Simulation summary

When Sc_Ta defect at a depth of 0.6 Å in N-terminated ε-TaN(101̄1) is calculated with rev-vdW-DF2, the vertical offset of Sc above the highest atoms of the clean substrate is -0.41 Å, the distance of Sc from the ideal lattice position is 0.17 Å, the minimum Sc–N interatomic distance is 2.07 Å, the minimum Sc–Ta interatomic distance is 2.91 Å, the Sc Bader charge is 1.62 e and the maximal displacement magnitude among host atoms is 0.10 Å.